Computed values

[r²SCAN+rVV10] a-SiO2 after densification, one Xe atom, at one cell's bottleneck, in a ring of 8 Si and 8 O atoms, centred 1.76 Å from the nearest atom of the undisturbed glass, closest contact Xe to O 2.69 Å (remark: not checked against measurements; the glass is a bond-switching model): barrier to permeation (highest point of the easiest path through the glass, relative to the free gas) = 3.15 eV, barrier to diffusion (highest point of the easiest path through the glass, relative to the lowest site) = 3.17 eV, zero-point correction to the barrier to permeation = 0.02 eV